First-principles data

At the GGA-PBEsol level, the band of the antisymmetric Ru-C stretch of C bonded to O and Ru (mixed with the skeletal bend at C bonded to three C and Ru; one mode per cell) at the reacting site after the step Ru(dmbd)(CO)3 → Ru(dmbd)(CO)2* + CO (dmbd = 2,3-dimethylbutadiene) on (0001)-oriented β-Si3N4 with 6.0 NH2 and 6.0 NH surface species per nm² (simulation cell of 1.5 nm²) (remark: not checked against measurements; the product may have lower forms; less sure, as it couples to atoms that were held) shows a per-cell infrared absorption intensity for light polarized normal to the surface of 0.2 km/mol.
At the HISS level, a near-interface N vacancy complexed with 2 H atoms at Si2N2O/Si(001) (0.2 angstroms inside the silicon from interface 1) (remark: one site in one model; a metastable level in HSE06; the passivant doesn't stay bonded at the defect; the defect moves or rebonds away from this site; the same calculation in HSE06 missed its lab check) shows a (+3/+2) charge transition level above the Si VBM of 0.12 eV.
At the RPBE-D3//r²SCAN+rVV10 level, O2 on OH/H-terminated GaAs(110), one OH per top Ga and one H per top As (molecular adsorption, coverage 0.74 nm⁻²) (remark: not checked against measurements; the surface is metastable, as it has a lower form; a bond of the surface opens) shows an adsorption energy (negative if bound) of -0.16 eV.
According to r²SCAN, an O atom (bonded to 3 In at 2.04 to 2.09 Å) in a-InGaO (In:Ga = 3:1) (defect-free quenched configuration #6) (remark: such values missed their lab check; a learned potential made the glass) has an oxygen-17 quadrupolar coupling C_Q of 4.33 MHz and a η_Q of 0.31.
At the DD-PBE0 level, oxygen vacancy (V_O) in amorphous indium tungsten zinc oxide with In:W:Zn = 3:1:2 (site-averaged) (remark: a learned potential made the glass; not checked against measurements; single trapped electrons weren't searched, and may be lower in hybrids; at some sites another trap is over 1 eV lower) shows an E_C − ε(+2/0), both charge states at one site of 0.80 eV.
At the LAK on r²SCAN geometries level, an O atom (bonded to 3 Ga; 2.75 Å from the defect) at an O vacancy holding one H (charge -1; as H on metal; the missing O was bonded to 1 In and 2 Ga; nearest metals In at 1.8 Å, Ga at 1.8 Å, Ga at 2.4 Å, Ga at 3.2 Å and Ga at 3.3 Å) in amorphous mixed oxide of indium, gallium and zinc in the atomic proportions 1:4:1 (remark: such values missed their lab check; a learned potential made the glass; metals trap two of the electrons, and in HSE06 such forms are almost never as stable as charge +1) shows an oxygen-17 quadrupolar coupling C_Q of 4.76 MHz.
At the ωB97M-V/SMD//B3LYP-D4 level, aqueous-phase scission of the silicon–oxygen bond in Si(OSiH3)F2-OSiH3 (a molecular model for SiO2) by the OH⁻ ion (plus 4 explicit H2O, etchant conc. 1 M, proceeding associatively) (remark: this method missed its lab check) shows an electronic energy of the pre-reaction complex with respect to the separated reactants of -36.5 kJ/mol, an electronic energy of the first saddle point (Si–O bond making with H transfer) relative to the separated-reactant asymptote of -31.7 kJ/mol, a ΔE_elec of the intermediate (adduct) vs. separated reactants of -137.6 kJ/mol, an electronic energy ΔE of the second TS (rupture of the Si–O bond) measured from the separated reactants of -65.3 kJ/mol and an E_elec(PC) rel. to isolated reactants of -128.1 kJ/mol.
According to r²SCAN, an O atom (bonded to 2 In and 1 Ga; 3.46 Å from the defect) at interstitial H (charge +1; as a hydroxyl; nearest metals Zn at 2.5 Å, Ga at 2.6 Å, In at 2.6 Å, In at 2.7 Å and In at 2.7 Å) in amorphous mixed oxide of indium, gallium and zinc in the atomic proportions 2:3:1 (remark: such values missed their lab check; a learned potential made the glass) has an oxygen-17 quadrupolar coupling C_Q of 6.41 MHz and a η_Q of 0.11.